We ran r2SCAN meta-GGA on uranium dialuminide (UAl2) (space group #227) and found that its largest atomic moment is 2.43 μB, its magnetisation is 0.00 T, its size of the spin polarisation at Fermi level is 0.0 % and its lead of parallel spins over the best other order is -185 meV per magnetic atom. When BaYAuTe3 (space group Cmcm) is calculated with r2SCAN meta-GGA, the volume is 32.4 Å³/atom.